Calculated properties

Ta2VFe3 (space group P63/mmc); r2SCAN (remark: doubtful); a-axis lattice constant: 4.894 Å; length of lattice vector c: 7.961 Å